gaseous V2(C8H6)(C5H5)2 (C8H6 has SMILES C1=CC2=CC=CC2=C1), of the crystal in space group P21/c, Z = 4 (primitive cell) by r2SCAN on an unrelaxed geometry taken from a crystal (remark: the crystal's bond lengths may be wrong, to judge by measurements) → energy of the S = 1 state relative to the broken-symmetry S = 0 state 50 kJ/mol, energy of the S = 2 state relative to the broken-symmetry S = 0 state 78 kJ/mol, energy of the S = 0 state relative to the broken-symmetry S = 0 state 123 kJ/mol, energy of the S = 3 state relative to the broken-symmetry S = 0 state 123 kJ/mol